First-principles data

Within rev-vdW-DF2, cyclo[C(CH3)(SiI)CHCHCHCH]* → MeCp* + SiI* on Si-terminated PtSi(011) (b < a < c) (remark: the saddle is mainly another motion than the bond's breaking; further bonds break past the saddle) is found to have a carbon-silicon distance in the activated complex (bond being broken) of 1.99 angstrom, a modulus of the imaginary harmonic frequency of the transition structure on a rigid slab of 53 cm-1, a q_ads(TS), net Bader charge of -0.07 e and a zero-point vibrational energy correction to the forward reaction barrier of -0.02 eV.
Within rev-vdW-DF2, SiCl2CH3* → CH3* + SiCl2* on Co(0001) is found to have a carbon-silicon distance in the activated complex (bond being broken) of 2.23 angstrom, a modulus of the imaginary harmonic frequency of the transition structure on a rigid slab of 187 cm-1, a q_ads(TS), net Bader charge of -0.14 e and a zero-point vibrational energy correction to the forward reaction barrier of -0.05 eV.
the reaction SiFCH3* → CH3* + SiF* on Co/Si-terminated CoSi(100) was studied in rev-vdW-DF2, where its carbon-silicon distance in the activated complex (bond being broken) equals 2.58 angstrom, its modulus of the imaginary harmonic frequency of the transition structure on a rigid slab equals 75 cm-1, its q_ads(TS), net Bader charge equals 0.04 e and its zero-point vibrational energy correction to the forward reaction barrier equals -0.01 eV.
the reaction SiCl3CH3* → CH3* + SiCl3* on Ru/Si-terminated CsCl-type RuSi(110) was studied in rev-vdW-DF2 (remark: DFT didn't follow the whole path; an earlier saddle may be higher; further bonds break past the saddle), where its carbon-silicon distance in the activated complex (bond being broken) equals 2.86 angstrom, its modulus of the imaginary harmonic frequency of the transition structure on a rigid slab equals 78 cm-1, its q_ads(TS), net Bader charge equals -0.39 e and its zero-point vibrational energy correction to the forward reaction barrier equals -0.05 eV.
Within rev-vdW-DF2, SiH3CH3* → CH3* + SiH3* on Cu(111) (remark: a lower path, on which other bonds change too, may exist) is found to have a carbon-silicon distance in the activated complex (bond being broken) of 2.61 angstrom, a modulus of the imaginary harmonic frequency of the transition structure on a rigid slab of 327 cm-1, a q_ads(TS), net Bader charge of -0.18 e and a zero-point vibrational energy correction to the forward reaction barrier of -0.09 eV.
Within rev-vdW-DF2, the elementary step SiF3CH3* → CH3* + SiF3* over the Si termination of C49-TiSi2(021) indexed with a < c < b is found to have a carbon-silicon distance in the activated complex (bond being broken) of 2.33 angstrom, a modulus of the imaginary harmonic frequency of the transition structure on a rigid slab of 511 cm-1, a q_ads(TS), net Bader charge of -0.46 e and a zero-point vibrational energy correction to the forward reaction barrier of -0.06 eV.
the reaction SiCH3* + H* → CH4* + Si* on Si-terminated TiSi(210) (axes b < c < a) was studied in rev-vdW-DF2 (remark: a lower path, on which other bonds change too, may exist), where its carbon-silicon distance in the activated complex (bond being broken) equals 2.18 angstrom, its C-H separation at the saddle point for the nascent bond equals 1.50 angstrom, its modulus of the imaginary harmonic frequency of the transition structure on a rigid slab equals 1197 cm-1, its q_ads(TS), net Bader charge equals -0.33 e and its zero-point vibrational energy correction to the forward reaction barrier equals -0.06 eV.
SiFCH3(a) → CH3(a) + SiF(a), NiSi(111), Ni/Si termination was studied in rev-vdW-DF2, where its carbon-silicon distance in the activated complex (bond being broken) equals 2.03 angstrom, its modulus of the imaginary harmonic frequency of the transition structure on a rigid slab equals 109 cm-1, its q_ads(TS), net Bader charge equals -0.11 e and its zero-point vibrational energy correction to the forward reaction barrier equals -0.03 eV.